First-principles data

| Compound | Space group | Method | V/N [Å³ per atom] |
|---|---|---|---|
| Nb4W5 | I4/mmm | r²SCAN+D3(BJ)-ATM | 16.6 |
| Ta4TiWMo10 | Cmmm | DFT-HSE06 | 16.0 |